Simulation summary

compound  symmetry  case  method  remark  substitutional energy [eV]
SnSb₂Te₄  R-3m, rhombohedral  Cd on the Sb site (Cd_Sb), site fraction 1/8  rVV10  -  -0.21
inverse Heusler Mn₂CoGe  -  Zn on the Mn site (Zn_Mn) (next to 4 Ge and 4 Mn), site fraction 1/16  r²SCAN  doubtful: the run may have ended in a false, metastable or unconverged electronic or spin state  -0.06
La₃Zn₈In₃  C2/m, monoclinic  Cd on the In site (Cd_In) (8-fold site), site fraction 1/6  HSE  doubtful: it includes the strain energy of another functional's geometry  0.24
chalcopyrite AgInSe₂  I-42d, tetragonal  vanadium on the In site, site fraction 1/8  HSE  doubtful: it includes the strain energy of another functional's geometry  -0.60
Ba₂BiNbO₆  C2/c, monoclinic  Mg on the Bi site (Mg_Bi), site fraction 1/4  r2SCAN+rVV10  doubtful: it includes the strain energy of another functional's geometry  -3.04
L12 TiAl3  Pm-3m  Hf substituting for Ti, 1 in 8  r²SCAN  -  0.08
ordered In₀.₆Ga₀.₄N  Cm, monoclinic  S on the N site (S_N) (site 2 of 5), site fraction 1/15  PBEsol+D3  doubtful: it includes the strain energy of another functional's geometry  0.19
FeAl₆  Cmcm, orthorhombic  Zn on the Al site (Zn_Al) (site 2 of 3), site fraction 1/24  DFT-LDA  doubtful: it includes the strain energy of another functional's geometry  -0.07